DFT results

r2SCAN+rVV10 shifted to the HSE06 gap predicts that the francium iron telluride FrFeTe2 (Immm) has a refractive index extrapolated to infinite wavelength of 2.64, an electronic part of the relative permittivity (εel) of 6.98, an optical constant n at 589 nm of 3.61, a birefringence Δn at long wavelengths of 0.313, a birefringence Δn at 589 nm of 1.198 and a direct-transition absorption onset at α = 1 × 10⁴ cm⁻¹ of 1.70 eV.

r2SCAN+rVV10 predicts that the potassium manganese zirconium sulfide K2MnZr2S6 (C2/m) has a Mn quadrupolar coupling magnitude of 6.16 MHz, a highest ν_NQR(Mn) of 1.81 MHz, a principal component of the electric field gradient at the zirconium site of 0.192 ×10²¹ V/m², a zirconium electric field gradient (EFG) asymmetry parameter of 0.07, a Zr quadrupolar coupling magnitude of 0.818 MHz and a highest ν_NQR(Zr) of 0.245 MHz.

r²SCAN gives CaAu6Sn2 (P4/mmm) a Fermi-level density of states g(EF) in the presence of SOC of 0.30 per eV per atom.

r2SCAN+U predicts that the rubidium copper cadmium fluoride Rb2CuCdF6 (Cmmm) has a principal component of the electric field gradient at the rubidium site of -2.74 ×10²¹ V/m², a rubidium electric field gradient (EFG) asymmetry parameter of 0.59, a Rb quadrupolar coupling magnitude of 8.85 MHz, a highest ν_NQR(Rb) of 4.68 MHz, a principal component of the electric field gradient at the copper site of 28.4 ×10²¹ V/m² and a copper electric field gradient (EFG) asymmetry parameter of 0.23.

HSE06 predicts that Cs3Dy3ZrS8 (R-3m) (remark: 4f levels left out) has a computed energy gap of 2.64 eV.

r²SCAN gives Y2Ru3Ga intermetallic (P63/mmc) a Drude plasma frequency of 3.39 eV, a Fermi velocity vF (rms) of 3.78 ×10⁵ m/s, a product of electrical resistivity ρ and carrier mean free path λ of 16.8 ×10⁻¹⁶ Ω m², a smallest principal plasma frequency of 3.01 eV, a max. plasma freq. of 3.56 eV and a figure of merit ρλ along the optimal transport axis of 14.9 ×10⁻¹⁶ Ω m².

r²SCAN predicts that CuGeON (Pmc21) has a modulus of rigidity (G) of 47.9 GPa, a Young's modulus of 119 GPa, a Poisson ratio (ν) of 0.25, a theoretical density of 5.23 g/cm^3, a B of 73.1 GPa and a universal anisotropy index A^U of 2.4.

r2SCAN+U predicts that the sodium nickel palladium fluoride Na2NiPdF8 (Cmmm) has a μ_Ni of 1.71 μB.

r²SCAN gives Cs2HPO4·2H2O (P21/c) a density-of-states mass of conduction electrons of 0.46 m_0, an effective density of states for electrons at T = 300 K of 7.9e+18 cm⁻³, an energy difference between the first and second conduction bands of 0.61 eV, a density of states effective mass of holes of 21 m_0, a hole effective density of states (Nv) at 300 K of 2.3e+21 cm⁻³ and a valence-band separation Ev1 − Ev2 of 0.00 eV.

r²SCAN gives the hafnium manganese silicide HfMnSi2 (Pbam) a Hf 5d electron count per atom (filled states) of 3.3, an occupied Hf 5d band centre relative to EF of -2.99 eV, a Mn 3d electron count per atom (filled states) of 6.0, an occupied Mn 3d band centre relative to EF of -2.28 eV, a Si 3p electron count per atom (filled states) of 2.9 and an occupied Si 3p band centre relative to EF of -4.00 eV.

r²SCAN gives Sc4CSe2S (P2/m) an absorptive part ε2 of the interband dielectric function averaged from 800 to 2500 nm of 11.

HSE06 gives the barium bismuth magnesium oxide Ba2BiMgO6 (Fm-3m) a largest absolute integrated magnetization in any O atomic sphere of 0.18 μB.

r²SCAN predicts that Ta4Mo3Cr intermetallic (P4/mmm) has a Ta 5d electron count per atom (filled states) of 3.9, an occupied Ta 5d band centre relative to EF of -2.10 eV, a Mo 4d electron count per atom (filled states) of 5.3, an occupied Mo 4d band centre relative to EF of -2.03 eV, a Cr 3d electron count per atom (filled states) of 5.2 and an occupied Cr 3d band centre relative to EF of -1.49 eV.

r²SCAN predicts that the titanium manganese carbide Ti2Mn2C3 (C2/m) has a ρλ product along the least favorable axis of 279 ×10⁻¹⁶ Ω m².

r²SCAN predicts that CaYCuGa intermetallic (F-43m) has a reflectance at 450 nm of 49 %, a reflectance at 550 nm of 45 %, a reflectance at 633 nm of 43 % and a reflectance at 650 nm of 42 %.

r²SCAN predicts that TiAgZn6 intermetallic (Amm2) has an average Bader volume per Ti atom of 11.6 Å³, an average Bader volume per Ag atom of 18.0 Å³ and an average Bader volume per Zn atom of 14.9 Å³.

r2SCAN+U predicts that CuNiF4 (P21/c) has an average Bader volume per Cu atom of 9.0 Å³, an average Bader volume per Ni atom of 8.8 Å³ and an average Bader volume per F atom of 12.3 Å³.

r²SCAN gives HfZr3S6 (C2/m) (remark: metallic, and in good metals electrons carry most of the heat) a Pugh's ductility index (B/G) of 1.66, a compressional wave velocity of 5.43 km/s, a transverse elastic wave velocity vt of 3.14 km/s, a Debye sound velocity vD of 3.49 km/s, a Debye temp. of 381 K and a lower limit of lattice thermal conductivity of 0.88 W m⁻¹ K⁻¹.

r2SCAN+rVV10 shifted to the HSE06 gap gives Ag2MnSiSe4 (I-42m) an ordinary index no at 589 nm (E ⊥ c) of 2.84 and a refractive index for 589 nm light polarised parallel to the c-axis of 2.95.

HSE06 gives LiGa4VO8 (C2/m) a computed energy gap of 2.86 eV.

r2SCAN+rVV10 predicts that the cesium protactinium sulfide Cs3PaS8 (I-42m) has a conduction-band effective mass of 13.00 m_0.

r²SCAN predicts that Ca6SeS5 (C2/m) has a second-order elastic constant C11 of 113 GPa, a second-order elastic constant C12 of 29.8 GPa, a second-order elastic constant C13 of 36.3 GPa, a second-order elastic constant C22 of 113 GPa, a second-order elastic constant C23 of 36.2 GPa and a second-order elastic constant C33 of 106 GPa.

r²SCAN gives SrPdCu2Ga intermetallic (Imm2) a Drude plasma frequency of 5.00 eV, a Fermi velocity vF (rms) of 6.02 ×10⁵ m/s, a product of electrical resistivity ρ and carrier mean free path λ of 12.9 ×10⁻¹⁶ Ω m², a smallest principal plasma frequency of 3.88 eV, a max. plasma freq. of 5.70 eV and a figure of merit ρλ along the optimal transport axis of 10.3 ×10⁻¹⁶ Ω m².

r²SCAN predicts that Ba6Co25S27 (P-1) has an electron effective mass at 14° from [11−1] of 5.2 m_0, an electron effective mass at 4° from [1−10] of 9.2 m_0 and an electron effective mass at 6° from [111] of 10 m_0.